Simulation summary

Calculations on a (110) slab of AlAg3Au4 (space group P4/mmm) (4.2 Å film) with optB88-vdW yield a calculated band gap Eg of 0.00 eV.

With r²SCAN+rVV10, we obtain for a 2D sheet of PtSnTiS6 (space group R3) (2 layers) (remark: doubtful: the cells may differ in a second way, such as a distortion that only some of them made, so their differences needn't come from the stated change) an ionization energy of 6.82 eV.

Calculations on a Fe substitutional on Al (Fe_Al) (site 2 of 2) in ordered Sc4.5Al1.5N (space group P-3m1) (1 in 6) with r2SCAN yield a N(E) within ~0.4 eV of EF of 0.695 states/eV per atom, a DOS spin polarization near EF of -14.84 %, a net μ_spin per cell of 0.428 Bohr magnetons and a largest local magnetic moment (spin contribution) of 3.120 Bohr magnetons.

Calculations on a Pd substitutional on P (Pd_P) (site 4 of 4) in β-ZnP2 (space group P21/c) (3.12% Pd) with r2SCAN yield a lattice parameter along the a axis of 8.807 Å, a b of 7.267 Å, a lattice constant c of 7.570 Å, a ⟨d⟩ from the doped site to its 4 NNs of 2.420 Å and a relative variation of the volume per atom of 0.429 %.

Calculations on a Cl substitutional on Se (Cl_Se) in SnCdCuAgSe4 (space group I-4) (1 in 20) with rev-vdW-DF2 (remark: doubtful: it includes the strain energy of another functional's geometry) yield a substitution energy E_sub of -0.41 eV.

Calculations on Mo2W4C3 (space group Cm) with MACE-MPA-0 (machine-learned potential) yield a GH of 132.8 GPa, a polycrystalline Young's modulus (Hill) of 354.7 GPa, a Poisson's ratio (Voigt–Reuss–Hill average) of 0.336, a longitudinal wave speed cL in a polycrystal of 6.187 km/s, a transverse sound velocity vt of the polycrystalline aggregate of 3.076 km/s and a θD from elastic constants of 440.9 K.

Calculations on a (11-20) slab of Zn2HgMgTe4 (space group P3m1) (8.8 Å film) with r2SCAN yield an ionization energy of 5.55 eV.

Calculations on a Ta substitutional on Ga (Ta_Ga) in Ga2S2Te (space group I41md) (1 in 16) with PBEsol yield a calculated largest energy gap near the Fermi level of 1.262 eV and a calculated gap between the highest occupied and lowest unoccupied levels of 0.270 eV.

With r2SCAN, we obtain for a neutral Ca vacancy defect (Vac_Ca) in a sheet of CaPS3 (40-atom cell) (remark: doubtful) a CBM depth below vacuum of 6.95 eV.

With LDA, we obtain for a neutral H interstitial in CrAl8 (space group I4/mmm) (27-atom cell) a N(E) within ~0.4 eV of EF of 0.517 states/eV per atom, a DOS spin polarization near EF of -3.67 %, a net μ_spin per cell of 7.768 Bohr magnetons and a largest local magnetic moment (spin contribution) of 2.278 Bohr magnetons.

With HISS, we obtain for rock-salt ScS (space group Fm-3m) a N(E) within ~0.4 eV of EF of 0.410 states/eV per atom.

Calculations on a (11-20) slab of GaHf2N (space group R-3m) (4.8 Å film) with PBEsol yield a surface energy γ of 2.11 J m⁻².

Calculations on Ca4K2RbCsSb4 (space group I4mm) with HSE06 yield an enthalpy of formation of -0.90 eV/atom.

Calculations on a neutral Al vacancy (site 1 of 2) in MgAl4O7 (space group C2/c) (48-atom cell, from the pure elements) with TM (remark: doubtful: it includes the strain energy of another functional's geometry) yield an energy of formation of 12.00 eV.

With PBEsol+U, we obtain for a (100) slab of TaNiO4 (space group I41md) (9.8 Å film) a CBM depth below vacuum of 6.98 eV.

With LDA, we obtain for CdNa2SiSe2S2 (space group C2) an effective mass of electrons of 0.23 m₀.

Calculations on InMg5 (space group R32) with r²SCAN-L yield a N(E) within ~0.2 eV of EF of 0.435 states/eV per atom.

With r²SCAN+D4, we obtain for AgSr5O6 (space group C2/m) an enthalpy of formation of -2.49 eV/atom.

Calculations on ZnCo4Hf5 (space group P4/mmm) with r2SCAN (remark: doubtful) yield an elastic stiffness c44 of 83.46 GPa, a Poisson's ratio (Voigt–Reuss–Hill average) of 0.270, a longitudinal wave speed cL in a polycrystal of 4.523 km/s, a transverse sound velocity vt of the polycrystalline aggregate of 2.540 km/s and a θD from elastic constants of 332.1 K.

Calculations on GaRu2W (space group P4/mmm) with PBEsol (remark: without LO-TO splitting) yield a highest phonon wavenumber at q = 0 (without LO–TO splitting) of 228 cm^-1.

Calculations on a (010) slab of PtRhGe2 (space group Pmn21) (11.1 Å film) with PBEsol yield an E_vac − EF of 4.80 eV.

Calculations on a Co substitutional on Ni (Co_Ni) in Zn3Ni2IrZr3 (space group P-62m) (1 in 6) with HSE06 yield a N(E) within ~0.4 eV of EF of 0.545 states/eV per atom.

Calculations on a neutral Te interstitial in Zn3Se2Te (space group P3m1) (48-atom cell, from the pure elements) with HSE06 (remark: doubtful: it includes the strain energy of another functional's geometry) yield an energy of formation of 3.49 eV.

With BEEF-vdW, we obtain for a (101) slab of V3B2 (space group P4/mbm) (9.2 Å film) an E_vac − EF of 4.10 eV.

With TASK, we obtain for a Pd substitutional on Si (Pd_Si) in orthorhombic BeSiN2 (space group Pna21) (1 in 16) a net μ_spin per cell of 2 Bohr magnetons and a largest local magnetic moment (spin contribution) of 0.787 Bohr magnetons.

With MS1, we obtain for Ga3AlZn2Se4S4 (space group P222) an effective mass of electrons of 0.22 m₀.

Calculations on CuPt2Ti (space group P4/mmm) with PBEsol yield a V/N of 14.2 Å³ per atom.

Calculations on Mn substituting for Cu in Ti3CuAl2 (space group P2/m) (1 in 4) with PBEsol yield a N(E) within ~0.4 eV of EF of 0.946 states/eV per atom.

With HISS, we obtain for the (100) surface of Cs2Tl3Cl5 (space group C2/m) (20.0 Å film) a calculated direct band gap of 4.133 eV.

Calculations on neutral F in an interstitial position (F_i) in MnKCl3 (space group P21/m) (30-atom cell) with PBEsol (remark: not the ground state) yield a net μ_spin per cell of 29 Bohr magnetons and a largest local magnetic moment (spin contribution) of 4.268 Bohr magnetons.

Calculations on a C substitutional on Co (C_Co) (site 2 of 5) in Co9Fe (space group P-6m2) (11.1% C) with TM yield a N(E) within ~0.4 eV of EF of 0.865 states/eV per atom, a DOS spin polarization near EF of -48.40 %, a net μ_spin per cell of 13.94 Bohr magnetons and a largest local magnetic moment (spin contribution) of 2.450 Bohr magnetons.

Calculations on MnTaTi2 (space group P4/mmm) with r2SCAN yield a lattice parameter along the a axis of 2.987 Å and a lattice constant c of 6.876 Å.